Simulation summary

Within HSE06 (relaxed in HSE06), Cl on O's site in amorphous In-Zn oxide (In:Zn = 1:3) (remark: a learned potential made the glass; not checked against measurements; some of the neutral vacancies are shallow in r2SCAN, and may ionise in a larger cell) is found to have a standard deviation over sites of the Fermi level, counted upwards from the conduction band minimum, at which the ion takes two electrons and parts into a neutral O vacancy and a distant ion (charge +1) of 0.29 eV.

Within DD-PBE0, fluorine incorporated in place of oxygen in an amorphous oxide of In, Ga and Zn in the atomic ratio 2:3:1 (remark: a learned potential made the glass; not checked against measurements; some of the neutral vacancies are shallow in r2SCAN, and may ionise in a larger cell) is found to have a standard deviation over sites of the Fermi level, counted upwards from the conduction band minimum, at which the ion takes two electrons and parts into a neutral O vacancy and a distant ion (charge +1) of 0.28 eV.